When ZnSe2 in P-421m is calculated with QSGW, the least direct gap by QSGW is 3.24 eV.